Computed values

Tc solute in Cu at 500 K by r²SCAN -> free energy of segregation to grain boundaries -0.299 eV, segregation energy at the deepest site -0.410 eV, volume added per dissolved atom 4.334 Å³
S solute in Ru at 650 K by r²SCAN -> free energy of segregation to grain boundaries -1.579 eV, segregation energy at the deepest site -1.992 eV, volume added per dissolved atom 1.286 Å³
B in Ir at 650 K by r²SCAN -> free energy of segregation to grain boundaries -1.648 eV, segregation energy at the deepest site -1.790 eV, volume added per dissolved atom 8.700 Å³
Te solute in Pd at 700 K by r²SCAN -> free energy of segregation to grain boundaries -0.585 eV, segregation energy at the deepest site -0.922 eV, volume added per dissolved atom 5.406 Å³
Cu in Rh at 400 K by r²SCAN -> free energy of segregation to grain boundaries -0.212 eV, segregation energy at the deepest site -0.272 eV, volume added per dissolved atom -1.515 Å³
N solute in Mo at 750 K by r²SCAN -> free energy of segregation to grain boundaries -1.937 eV, segregation energy at the deepest site -2.486 eV, volume added per dissolved atom 7.801 Å³
boron in hexagonal close-packed cobalt at 500 K by r²SCAN -> free energy of segregation to grain boundaries -0.927 eV, segregation energy at the deepest site -1.279 eV, volume added per dissolved atom 10.490 Å³
Bi solute in Rh at 450 K by r²SCAN -> free energy of segregation to grain boundaries -0.908 eV, segregation energy at the deepest site -1.221 eV, volume added per dissolved atom 8.925 Å³
Ir solute in Pt at 450 K by r²SCAN -> free energy of segregation to grain boundaries -0.003 eV, segregation energy at the deepest site -0.129 eV, volume added per dissolved atom -1.123 Å³
Ca in Ni at 550 K by r²SCAN -> free energy of segregation to grain boundaries -1.521 eV, segregation energy at the deepest site -1.682 eV, volume added per dissolved atom 11.502 Å³
Se solute in Cu at 800 K by r²SCAN -> free energy of segregation to grain boundaries -0.774 eV, segregation energy at the deepest site -1.107 eV, volume added per dissolved atom 7.649 Å³
Ni solute in Ti at 550 K by r²SCAN -> free energy of segregation to grain boundaries -0.590 eV, segregation energy at the deepest site -0.915 eV, volume added per dissolved atom -8.672 Å³
S solute in Cu at 800 K by r²SCAN -> free energy of segregation to grain boundaries -0.928 eV, segregation energy at the deepest site -1.268 eV, volume added per dissolved atom 3.911 Å³
F solute in Au at 600 K by r²SCAN -> free energy of segregation to grain boundaries -0.317 eV, segregation energy at the deepest site -0.202 eV, volume added per dissolved atom -5.256 Å³